ordered In0.25Ga0.75Te0.125Se0.875 (P3m1), +1.8% shear deformation between [1-100] and [0001] / DFT-LDA / hole mass (harmonic mean over directions): 0.129 m_e / energy relative to the unstrained cell: 0.213 meV/atom / shear stress: 0.152 GPa
ordered Hf0.5Ti0.5O2 (Pmmm), -1.2% axial strain in the [100] direction / GGA-PBEsol / hole mass (harmonic mean over directions): 2.385 m_e / energy relative to the unstrained cell: 2.053 meV/atom / uniaxial stress, positive in tension: -4.666 GPa